A surface Hf atom (bonded to 6 O, and to Br of the adsorbate; 1.7 Å below the adsorbate-free surface's top heavy atom; one of 2 alike) beside the adsorbed product of the step O-H* + HfBr4 → O-HfBr3* + HBr on (-111)-oriented monoclinic HfO2 after surface hydroxylation (2.3 × 10¹⁴ terminal and 2.3 × 10¹⁴ bridging OH groups/cm²) (adsorbate coverage of 0.76 per nm²) was studied in PBEsol ΔSCF on r2SCAN+rVV10 geometries (remark: its lab check passed, but had no case like this; the product may have lower forms; less sure for a transition metal in a compound), where its core-level Hf 4f7/2 binding-energy shift (relative to the substrate's own line) equals 0.08 eV.